First-principles data

formula & case & theory & remark & Ga 2p3/2 BE shift from the substrate signal [eV] & initial-state Ga 2p3/2 chemical shift referenced to the substrate signal [eV] & Ga 2p3/2 final-state shift vs. the substrate line [eV] \\
\hline
beta-Ga₂O₃ (010) (clean surface) & surface Ga atom (bonded to H and 3 O; 0.2 Å above the adsorbate-free surface's top heavy atom) beside reacted SiH3(NiPr2) (split into C6H16NSi (on Ga and O) and H (on Ga)), coverage 0.73 per nm² & r2SCAN ΔSCF on r2SCAN+rVV10 geometries & its lab check passed, but had no case like this; the surface is metastable, as it has a lower form; other products may be lower & -0.18 & -0.04 & -0.14 \\